Computed values

[HSE06-D3//r²SCAN+rVV10] Pt(MeCp)Me3 adsorbed on amorphous Al2O3 with 7.2 OH per nm², adsorbed as the whole molecule, 0.90 per square nanometre (remark: not checked against measurements; one small patch, and a learned potential made the glass; the surface is metastable, as it has a lower form): binding energy to the surface (negative if bound) = -1.09 eV
[CCSD(T)//PBE0-D3(BJ)] gas-phase reaction ZnF(OH) → ZnF + OH (remark: not checked against measurements): bond dissociation enthalpy at 298 K = 414.2 kJ/mol
[PBE0-D3(BJ)//ωB97X-D3(BJ)] gaseous ScCl3(OMe2), name: trichloro(dimethyl ether)scandium (remark: not checked against measurements): IP_vert = 10.38 eV, adiabatic ionization energy (AIE) = 9.76 eV, adiabatic electron affinity = 0.61 eV, anion vertical electron detachment energy (VEDE) = 1.37 eV
[PBE0-D3(BJ)//ωB97X-D3(BJ)] electron-attachment-induced cleavage of vapor-phase Si(SiH₃)F into neutral Si(SiH₃) and the atomic fluorine anion (remark: not checked against measurements): thermodynamic threshold (T = 0 K) = 2.55 eV